{"compound": "Co3Ge", "space_group": "I4/mmm", "method": "HSE06", "calculated Eg [eV]": 0.00}
{"compound": "Pb5Sb2OTe", "space_group": "P4/mmm", "method": "r²SCAN+rVV10", "density of states N(E) averaged over approximately EF ± 0.2 eV [states/eV per atom]": 0.113}